## monoclinic Ca$_{3}$Pb$_{6}$BiSb$_{2}$ (C2/m, No. 12), in the unit cell of Ca$_{3}$In$_{6}$BiSb$_{2}$
PET-OMat-S (machine-learned potential) results
remark: without LO-TO splitting
highest optical phonon frequency at Γ: 169 cm-1

## tetragonal CaNbNO$_{2}$ (P4mm, No. 99)
DFT-PBEsol results
remark: without LO-TO splitting
highest optical phonon frequency at Γ: 834 cm-1

## CaAuF5 (P-1), +0.5% biaxial strain in the (001) plane
DFT-PBEsol results
remark: without LO-TO splitting
highest optical phonon frequency at Γ: 598 cm-1

## BaSnS3 (R-3c)
SevenNet-0 (machine-learned potential) results
remark: without LO-TO splitting
highest optical phonon frequency at Γ: 324 cm-1

## YWN3 (Pm)
PET-MAD-S 1.6 (machine-learned potential) results
remark: without LO-TO splitting
highest optical phonon frequency at Γ: 924 cm-1

## cubic He (helium) (Pm-3n, No. 223)
r2SCAN+D3(BJ) results
remark: doubtful: two programs disagree under rVV10; without LO-TO splitting
highest optical phonon frequency at Γ: 38 cm-1

## tetragonal SrAu$_{5}$Zn (I-4m2, No. 119)
DFT-PBEsol results
remark: without LO-TO splitting
highest optical phonon frequency at Γ: 181 cm-1

## tetragonal Hf$_{2}$CuAs$_{4}$ (P-4m2, No. 115)
MACE-MPA-0 (machine-learned potential) results
remark: without LO-TO splitting
highest optical phonon frequency at Γ: 200 cm-1

## tetragonal Pt$_{2}$SSe (P-4m2, No. 115), -3% [110] uniaxial strain, lateral dimensions fixed
PET-OMAD-S (machine-learned potential) results
remark: without LO-TO splitting
highest optical phonon frequency at Γ: 438 cm-1

## monoclinic Sr$_{2}$CaMoO$_{6}$ (C2/m, No. 12)
HISS results
remark: without LO-TO splitting
highest optical phonon frequency at Γ: 852 cm-1

## TiP2O6F2 (P-3m1), +0.75% biaxial strain in the (0001) plane
rVV10 results
remark: without LO-TO splitting
highest optical phonon frequency at Γ: 1096 cm-1

## orthorhombic Y$_{2}$ZnSi (Amm2, No. 38)
PET-MAD-S 1.6 (machine-learned potential) results
remark: without LO-TO splitting
highest optical phonon frequency at Γ: 269 cm-1